Calculated properties

Ag randomly substituted for Ru in elemental ruthenium (space group P6$_3$/mmc, #194) (12.0 defects per 100 lattice sites) was studied in DFT (PBEsol), where its typical spacing from one silver atom to the closest other silver atom equals 2.68 Å, its typical nearest-neighbor distance from Ag to Ru equals 2.67 Å and its typical spacing from one ruthenium atom to the closest other ruthenium atom equals 2.58 Å.
Within DFT (PBEsol), randomly placed Ag atoms on Co sites in CoSi2 (space group Fm-3m) (2.9 per 100 lattice sites, or 9% of the Co sites) is found to have a typical spacing from one silver atom to the closest other silver atom of 3.82 Å, a typical nearest-neighbor distance from Ag to Co of 3.77 Å, a typical nearest-neighbor distance from Ag to Si of 2.47 Å, a typical spacing from one cobalt atom to the closest other cobalt atom of 3.75 Å, a typical nearest-neighbor distance from Co to Si of 2.27 Å and a typical spacing from one silicon atom to the closest other silicon atom of 2.58 Å.
Within DFT (PBEsol), Ag randomly substituted for Al in scandium trialuminide (space group Pm-3m, #221) (2.9 defects per 100 lattice sites, i.e. 4% of the Al sublattice) is found to have a typical spacing from one silver atom to the closest other silver atom of 5.20 Å, a typical nearest-neighbor distance from Ag to Sc of 2.94 Å, a typical nearest-neighbor distance from Ag to Al of 2.84 Å, a typical spacing from one scandium atom to the closest other scandium atom of 4.02 Å, a typical nearest-neighbor distance from Sc to Al of 2.87 Å and a typical spacing from one aluminum atom to the closest other aluminum atom of 2.87 Å.